LiMgB15C3N12 (space group R-3) | r²SCAN | net magnetic moment μ: 0.00 μ_B/atom
Lu$_5$Bi$_3$S$_{12}$ (space group P2$_1$/m, monoclinic), (001) surface | band alignment in G0W0 (on r²SCAN's bands) | E$_{vac}$ − E$_{VBM}$ (G0W0, lowest-energy surface): 7.71 eV | depth of the G0W0 quasiparticle conduction band edge below the vacuum level: 4.93 eV
Mg$_3$In$_2$Cl$_8$ (space group P6$_3$mc, hexagonal) | r²SCAN+rVV10 | bulk modulus B$_0$: 14 GPa
ScZrFeAl3 (space group R3m), (10-11) surface | r²SCAN | specific surface energy: 1.60 J/m^2
YCo3Ge2 (space group P6/mmm) | r²SCAN | mean atomic volume: 14.3 Å3/atom
AcNbO$_4$ (space group Pnma, orthorhombic) | HSE06 | enthalpy of formation: -3.24 eV/atom
ZnIn2SnSb4 (space group I-42m) | r²SCAN+rVV10 | bulk modulus B$_0$: 48 GPa
CsTh$_6$Al$_7$Si$_{11}$ (space group P$\bar{6}$m2, hexagonal) | r²SCAN | E$_{surf}$ for the lowest-energy termination of the most easily formed face: 0.34 J/m^2
Mg2Al2Si6C7O3 (space group P-3m1), (0001) surface | r²SCAN+rVV10 | specific surface energy: 3.07 J/m^2
Ba$_4$La$_2$Fe$_3$GaO$_{12}$F$_2$ (space group P4mm, tetragonal) | r²SCAN+U | mean atomic volume: 14.4 Å3/atom
cupric bisulfate (space group P2$_1$/c, monoclinic), (10$\bar{2}$) surface | r²SCAN+U+rVV10 (remark: perhaps lowered by a distortion) | specific surface energy: 0.40 J/m^2
BaAg$_2$TiS$_4$ (space group I222, orthorhombic), elements: metals | r²SCAN | formation energy E$_f$ of the most favorable swap defect between two different elements: 1.01 eV
ZnV$_2$O$_4$(OH)$_2$ (space group Pnma, orthorhombic) | r²SCAN | mass per unit volume: 4.28 g/cm³ | decomposition energy (negative if stable): 21 meV per atom | E$_{coh}$: 4.97 eV/atom
Ta$_3$Re$_2$ (space group I4/mmm, tetragonal), (107) surface | PBEsol | work function φ: 4.51 eV
Ga$_2$Al$_7$ (space group R$\bar{3}$m, rhombohedral) | r²SCAN | enthalpy of formation: 0.02 eV/atom
Na$_2$SnGeP$_2$ (space group Pm, monoclinic), (10$\bar{1}$) surface | r²SCAN+rVV10 (remark: may be polar) | specific surface energy: 0.75 J/m^2